With RPBE + Boltzmann transport, we obtain for CoPtO2 (space group R-3m) (remark: the same calculation in r2SCAN missed its lab check) a phonon-limited electrical resistivity along a at 373 K of 4.10 micro-ohm cm, an electron-phonon resistivity at 373 K along [001] of 939 micro-ohm cm and a direction-averaged phonon-limited resistivity at 373 K of 6.14 micro-ohm cm.